At the r2SCAN-L level, orthorhombic LaBiIn2O6 (#31) (remark: doubtful: it includes the strain energy of another functional's geometry) shows a formation energy referenced to the Pnma phases of BiInO3 and LaInO3 of 4.708 meV per atom. At the HSE06 level, monoclinic LaBi3In4O12 (#6) shows a formation energy referenced to the Pnma phases of BiInO3 and LaInO3 of 2.265 meV per atom.